Simulation summary

RPBE//rev-vdW-DF2 run on CC(O)O_ads on molybdenum (321) (remark: the same calculation in rev-vdW-DF2 missed its lab check) finished: energy of formation from CH₄(g), H₂O(g) and H₂(g) = 2.20 eV
HISS run on interstitial hydrogen close to the interface of a HfO₂/SiO₂ bilayer on (001)-oriented Si₀.₇₅Ge₀.₂₅ biaxially strained to the Si lattice constant, 1.6 Å into the amorphous SiO2 from interface 4, the lower (001) face of Si0.75Ge0.25 against SiO2, bonded to 1 O at charge +1, bonded to 1 Si at charge -1, Fermi level at the VBM of Si0.75Ge0.25, against H2 molecules (remark: one site in one model; not checked against measurements) finished: defect formation energy E_f for q = +1 = 0.78 eV
rev-vdW-DF2 run on SiH adsorbed on Ru(10-11) (remark: this method missed its lab check) finished: formation energy ΔEf with respect to gaseous SiH₄ and H₂ = -2.40 eV
r2SCAN+rVV10//rev-vdW-DF2 run on CoH(PF₃)₂* on Si-terminated CoSi₂(111) (remark: the same calculation in rev-vdW-DF2 missed its lab check) finished: formation energy relative to Co(s), HF(g), PH₃(g) and H₂(g) = -5.95 eV
DD-PBE0 run on F on O's site in amorphous InGaZnO4 of low density (5.24 g/cm³), at an O site originally bonded to Ga at 1.87 Å, In at 2.11 Å, In at 2.15 Å, Fermi level at the conduction band minimum, against ½F2 and ½O2 (remark: a learned potential made the glass; not checked against measurements; one site in one model) finished: E^f (q = +1) = 0.07 eV, E^f (q = -1) = 0.51 eV
RPBE//rev-vdW-DF2 run on NiCp adsorbed on Al/Ni-terminated NiAl(110) precovered with 2.1 I per nm², surface cell area 0.94 nm² (remark: the same calculation in rev-vdW-DF2 missed its lab check on clean surfaces) finished: reaction energy of formation from solid nickel, gaseous CH₄ and gaseous H₂ = 6.22 eV, E_ads − E_ads(clean surface), positive if weaker = 0.06 eV
RPBE//rev-vdW-DF2 run on CH₂CHCHC* on Al-terminated Al₃Ti(110) (remark: the same calculation in rev-vdW-DF2 missed its lab check) finished: formation energy ΔEf with respect to gaseous CH₄ and H₂ = 5.60 eV
HISS run on F_O defect in a-In-Zn-O (In/Zn = 1/2), O site, originally CN = 4 with r(O–Zn) = 1.95, 1.98 Å and r(O–In) = 2.17, 2.28 Å, EC − EF = 0, w.r.t. ½F₂ and ½O₂ (remark: a learned potential made the glass; not checked against measurements; one site in one model) finished: E^f (q = +1) = -1.35 eV, E^f (q = -1) = 0.89 eV
RPBE//rev-vdW-DF2 run on AlI₂ adsorbed on an aluminum-terminated γ-TiAl(110) slab (remark: the same calculation in rev-vdW-DF2 missed its lab check) finished: reaction energy of formation from solid aluminum, gaseous HI and gaseous H₂ = -2.98 eV
r2SCAN+rVV10//rev-vdW-DF2 run on Rh(CH₃)F₅_ads on rhodium (111) (remark: the same calculation in rev-vdW-DF2 missed its lab check; the energy of spin polarization is rev-vdW-DF2's; some starts fell apart, so it may be short-lived; the slab's lower magnetic state isn't used) finished: formation energy relative to Rh(s), CH₄(g), HF(g) and H₂(g) = 2.25 eV
optB88-vdW//rev-vdW-DF2 run on atomic H adsorbed on Ir(111) precovered with 5.0 P per nm², 1.61 nm² cell (remark: the same calculation in rev-vdW-DF2 missed its lab check on clean surfaces) finished: formation energy relative to H₂(g) = -0.37 eV
HSE06 run on interstitial O in amorphous In-Ga-Zn oxide (In:Ga:Zn = 1:1:4), at a site where it rests at charge 0 as a peroxide ion, with O bonded to Zn at 2.09 Å, Zn at 2.48 Å, In at 2.58 Å, and O bonded to Zn at 2.07 Å, In at 2.20 Å, In at 2.23 Å, Fermi level at the conduction band minimum, against ½O2 (remark: a learned potential made the glass; not checked against measurements, and a related check on crystals missed; one site in one model) finished: E^f (q = 0) = 1.21 eV, E^f (q = -2) = -0.73 eV
HSE06 (relaxed in HSE06) run on interstitial oxygen in amorphous In₂O₃, at a site where it rests at charge 0 as a peroxide ion, with O bonded to In at 2.24 Å, In at 2.37 Å, In at 2.47 Å, and O bonded to In at 2.28 Å, In at 2.29 Å, In at 2.31 Å, Fermi level at the conduction band minimum, against ½O2 (remark: a learned potential made the glass; not checked against measurements, and a related check on crystals missed; one site in one model) finished: E^f (q = 0) = 0.63 eV, E^f (q = -1) = 0.49 eV, E^f (q = -2) = -0.26 eV
RPBE//rev-vdW-DF2 run on CH2N adsorbed on Mo/N-terminated β-Mo2N(001) (remark: the same calculation in rev-vdW-DF2 missed its lab check) finished: energy of formation from CH₄(g), NH₃(g) and H₂(g) = 1.23 eV
DD-PBE0 run on F_O defect in a-In-Ga-O (In/Ga = 1/5), site: O, original coordination: 3 Ga (1.85, 1.87, 1.95 Å), Fermi level: CBM, reference states: ½F₂ and ½O₂ (remark: a learned potential made the glass; not checked against measurements; one site in one model; may include the glass's own relaxation) finished: E^f (q = +1) = 0.23 eV
r2SCAN run on N_O defect in a-In-Zn-O (In/Zn = 1/5), oxygen position formerly bound to four zinc atoms at 1.95, 1.96, 1.96 and 2.01 Å, Fermi level at the bottom of the conduction band, relative to half a molecule each of N₂ and O₂ (remark: a learned potential made the glass; not checked against measurements, and a related check on crystals missed; one site in one model) finished: E^f (q = +1) = 5.06 eV, E^f (q = -1) = 4.21 eV
HSE06 run on Cl_O defect in a-In-Ga-Zn-O with a cation ratio of In:Ga:Zn = 1:1:2, O site, originally CN = 4 with r(O–Zn) = 1.97, 2.07 Å and r(O–In) = 2.13, 2.29 Å, EC − EF = 0, w.r.t. ½Cl₂ and ½O₂ (remark: a learned potential made the glass; not checked against measurements; one site in one model) finished: E^f (q = +1) = 1.71 eV
HISS run on an O vacancy near the interface of amorphous HfO2 on amorphous InGaZnO4, 3.1 Å into the amorphous HfO2 from interface 1, at a site bonded to 3 Hf, Fermi level at the VBM of amorphous InGaZnO4, against O2 molecules (remark: one site in one model; a nearby site is lower; a lower state of another sort isn't counted; a lower structure may be missing; not checked against measurements) finished: defect formation energy E_f for q = +2 = -2.19 eV
RPBE//rev-vdW-DF2 run on Ru(OH) adsorbed on Al-terminated RuAl(100) (remark: the same calculation in rev-vdW-DF2 missed its lab check) finished: reaction energy of formation from solid ruthenium, gaseous H₂O and gaseous H₂ = 0.41 eV
optB88-vdW//rev-vdW-DF2 run on CH2NH2 adsorbed on Si-terminated TiSi(210) (axes b < c < a) (remark: the same calculation in rev-vdW-DF2 missed its lab check) finished: energy of formation from CH₄(g), NH₃(g) and H₂(g) = 0.51 eV
RPBE//rev-vdW-DF2 run on CH3CH(C)NCHCNCCH adsorbed on Ni(111) (remark: the same calculation in rev-vdW-DF2 missed its lab check) finished: energy of formation from CH₄(g), NH₃(g) and H₂(g) = 12.55 eV
DD-PBE0 run on chlorine interstitial (Cl_i) in a-In-Ga-Zn-O with In:Ga:Zn = 1:4:1, at a site where it rests at charge -1 as a chloride ion, with Cl bonded to In at 2.53 Å, In at 2.56 Å, Ga at 2.66 Å, Fermi level at the conduction band minimum, against ½Cl2 (remark: a learned potential made the glass; not checked against measurements; one site in one model) finished: E^f (q = -1) = -1.29 eV
rev-vdW-DF2 run on CCHCHCHC adsorbed on Al-terminated θ-CuAl2(001) (remark: this method missed its lab check) finished: formation energy ΔEf with respect to gaseous CH₄ and H₂ = 5.99 eV
RPBE//rev-vdW-DF2 run on SiH₃SiH₂SiH₂ adsorbed on the Ti-precovered Si-terminated C54-TiSi₂(111) surface (17.6 Ti/nm²), surface cell area 1.36 nm² (remark: the same calculation in rev-vdW-DF2 missed its lab check on clean surfaces; the program warned about an electronic state; an adsorbed state may be short-lived) finished: formation energy ΔEf with respect to gaseous SiH₄ and H₂ = -1.46 eV, E_ads − E_ads(clean surface), positive if weaker = -1.89 eV
optB88-vdW//rev-vdW-DF2 run on BN adsorbed on Si-terminated IrSi(011) (axes b < a < c) (remark: the same calculation in rev-vdW-DF2 missed its lab check) finished: energy of formation from BH₃(g), NH₃(g) and H₂(g) = -0.79 eV
HSE06 run on oxygen interstitial (O_i) in a-In-Ga-Zn-O with In:Ga:Zn = 3:1:1, at a site where it rests at charge 0 as a peroxide ion, with O bonded to Zn at 2.01 Å, Zn at 2.01 Å, Zn at 2.09 Å, and O bonded to Zn at 1.95 Å, In at 2.42 Å, Zn at 2.46 Å, Fermi level at the conduction band minimum, against ½O2 (remark: a learned potential made the glass; not checked against measurements, and a related check on crystals missed; a single hole may be bound too weakly; one site in one model) finished: E^f (q = -1) = 0.73 eV
RPBE//rev-vdW-DF2 run on MoF on the Mo/Si-terminated (110) surface of tetragonal MoSi₂ (remark: the same calculation in rev-vdW-DF2 missed its lab check) finished: reaction energy of formation from solid molybdenum, gaseous HF and gaseous H₂ = 0.04 eV